Computed values

Within r²SCAN, ScAlF6 (P312) is found to have a highest zone-centre line's slope with pressure of 5.03 cm⁻¹ per GPa, a highest zone-centre line's Grüneisen parameter of 0.57, a highest Raman-active line's slope with pressure of 5.03 cm⁻¹ per GPa, a least Grüneisen parameter of a zone-centre line above 50 cm⁻¹ of -0.24, a bulk modulus under hydrostatic pressure of 71 GPa and a highest vibration at Γ, without the longitudinal shift of 623 cm⁻¹.
Within r²SCAN with independent particles and HSE06's gap, at long wavelengths, ordered K$_{2.5}$Li$_{0.5}$Sb (P6$_{3}$/mmc, #194) (gap: HSE06, wavelength: 589, thickness: 50) is found to have a long-wave refractive index by independent particles of 2.47 and a long-wave birefringence by independent particles of 0.158.
Within r²SCAN+U, gadolinium nickel cobalt oxide (Gd$_{2}$NiCoO$_{6}$) (R-3, #148) is found to have a formation energy of -2.47 eV per atom.
Ca2AsI (R-3m) was studied in HSE, where its calculated least direct gap equals 2.56 eV.
KGe5As5P2 (Pmc21) was studied in r²SCAN+rVV10 (remark: without LO-TO splitting), where its highest zone-center phonon frequency equals 378 cm⁻¹.
ordered LiHg$_{0.5}$Cd$_{0.5}$ (Fm-3m, #225) was studied in isotropic Eliashberg theory in r²SCAN, where its superconducting temperature by isotropic Eliashberg theory in r2SCAN equals 1.2 K.
Within r²SCAN, lutetium gallium fluoride (LuGaF$_{6}$) (R-3, #148) is found to have a net magnetic moment of 0.00 μB per atom.
MgCoGe (Pnma) was studied in r²SCAN, where its energy above competing phases equals 22 meV/atom and its states at Fermi level equals 0.58 per eV per atom.
NbOI$_{2}$ (C2, #5) was studied in rev-vdW-DF2, where its formation energy equals -1.36 eV per atom.
MgHfCr4Ga2 (P4/mmm) was studied in r²SCAN+rVV10, where its largest atomic moment equals 3.49 μB, its magnetisation equals 0.00 T and its lead of parallel spins over the best other order equals -445 meV per magnetic atom.
K$_{3}$SbS$_{4}$ (I-43m, #217) was studied in r²SCAN, where its electronic permittivity equals 3.68, its lowest optical vibration at Γ equals 62 cm⁻¹, its highest vibration at Γ, with the longitudinal shift equals 379 cm⁻¹ and its mean frequency of the polar vibrations equals 79 cm⁻¹.
intermetallic La$_{3}$Th$_{5}$ (Im-3m, #229) was studied in r²SCAN+rVV10, where its formation energy equals 0.04 eV per atom.
CsAc$_{2}$CuSeS$_{3}$ (R3m, #160) was studied in HSE, where its calculated least direct gap equals 2.58 eV.
Within r²SCAN, Mg$_{2}$Ir$_{5}$B$_{2}$As (P4/mbm, #127) is found to have a density of 14.05 g/cm³, an energy above competing phases of 22 meV/atom, a cohesive energy of 5.89 eV/atom and a states at Fermi level of 0.27 per eV per atom.
Within r²SCAN, GaSiAsP$_{2}$ (Pnma, #62) is found to have a density of 3.69 g/cm³ and a cohesive energy of 3.69 eV/atom.
barium nickel germanide (BaNi$_{2}$Ge) (Pmmn, #59) was studied in r²SCAN, where its density equals 5.10 g/cm³, its energy above competing phases equals 220 meV/atom, its cohesive energy equals 4.00 eV/atom and its states at Fermi level equals 0.64 per eV per atom.
Within r²SCAN+rVV10, intermetallic ThRhIn$_{5}$ (P4/mmm, #123) is found to have a volume of 23.5 Å³ per atom.
Li5TaSi2O9 (P4mm) was studied in r²SCAN, where its density equals 3.81 g/cm³, its energy above competing phases equals 105 meV/atom and its cohesive energy equals 5.68 eV/atom.
Within r²SCAN, intermetallic LiPt$_{4}$Ga$_{8}$ (Pm-3m, #221) is found to have a density of 10.48 g/cm³, an energy above competing phases of 6 meV/atom, a cohesive energy of 4.26 eV/atom and a states at Fermi level of 0.32 per eV per atom.
InGa$_{3}$Se$_{3}$S (P3m1, #156) was studied in r²SCAN, where its calculated Kane energy of the transition across the least direct gap equals 3.05 eV and its calculated height of the onset of absorption above the band gap equals 0.54 eV.
MgIn2Te4 (I-42m) (start: r²SCAN) was studied in GW (G0W0@r²SCAN), where its calculated band gap equals 1.71 eV.
Within r²SCAN+rVV10, BaSnTeS (P4mm, #99) is found to have a density of 5.00 g/cm³ and a cohesive energy of 4.15 eV/atom.
Hf$_{3}$H$_{2}$F$_{10}$ (P-1, #2) was studied in r²SCAN, where its volume equals 11.8 Å³ per atom.
Within PBEsol, from the optical spectrum, intermetallic CaTl$_{2}$Pb (P4/mmm, #123) (wavelength: 633, thickness: 10) is found to have a plasma energy of the free electrons of 7.35 eV.